Computed values

According to r2SCAN+rVV10 on rescaled r2SCAN geometries, interstitial C in HfN (Fm-3m) (C takes a site of N and pushes that atom out, under 1 bar each of CH4 and H2, if no compound forms) (remark: not checked against measurements) has a common logarithm of the equilibrium C-to-host atom ratio in solid solution at 100 °C of -60.7, a common logarithm of the equilibrium C-to-host atom ratio in solid solution at 400 °C of -31.0 and a common logarithm of the equilibrium C-to-host atom ratio in solid solution at 800 °C of -16.9.